First-principles data

We ran r²SCAN+rVV10 on a Ni atom occupying a Ru lattice site (NiRu) in Ti3Ru (space group Cmcm) (substituted fraction x = 1/8) and found that its substitution energy E_sub is 1.0 eV.

We ran optPBE-vdW on an As atom occupying a Si lattice site (AsSi) (next to 3 Ge, 3 Mo, 2 Si and 2 Ta) in TaMo3Ge4Si4 (space group Pm) (substituted fraction x = 1/8) (remark: doubtful: it includes the strain energy of another functional's geometry) and found that its substitution energy E_sub is 0.0 eV.